Task: estimate the HSE06 hybrid DFT result for Sc2FeAg in P4/mmm (remark: doubtful: it includes the strain energy of another functional's geometry).
Answer: E_form -0.02 eV atom⁻¹

Task: estimate the RPA@r2SCAN result for WNi3 in P4/mmm.
Answer: E_form 0.09 eV atom⁻¹

Q: What does HSE06+D3(BJ) give for VWS4 in C2/m?
A: The E_form is -1.02 eV atom⁻¹.

Q: What does DFT (PBEsol) give for CaAgTe2 in P4/mmm?
A: The E_form is -0.70 eV atom⁻¹.

Task: estimate the r2SCAN meta-GGA result for Y2Ag2In3 in C2/m.
Answer: E_form -0.43 eV atom⁻¹

Task: estimate the r2SCAN+rVV10 result for SnS in P21/m.
Answer: E_form -0.55 eV atom⁻¹
Experimentally, SnS (Pnma) has a formation enthalpy of -100 kJ/mol (298 K).

Q: What does PET-MAD-S 1.6 (machine-learned potential) give for PbCdSSe in R-3m?
A: The E_form is -0.68 eV atom⁻¹.

Task: estimate the PET-OMat-S (machine-learned potential) result for MgGeS2 in P4/mmm.
Answer: E_form -0.79 eV atom⁻¹